Calculated properties

Task: estimate the transition-state theory on r²SCAN+rVV10 (no better than guessing on published processes) result for the initial uptake of MoO2Cl2 after the inhibitor butylphosphonic acid (100 Pa; a full layer wherever it stays) on bare Mo(110) versus methylated amorphous SiO2 (a model of SiOCH), with 2.8 Si-CH3 and 1.4 OH per nm² (precursor at 10 Pa) (remark: this method missed its lab check on sticking probabilities; first steps on ideal surfaces, not a film's selectivity; one patch of a glass that a learned potential made; the slab may have a lower form; this approach missed its lab check on selectivity; uptake on SiOCH is rough).
Answer: log10 of the uptake rate ratio of Mo(110) to SiOCH at 250 °C -21.3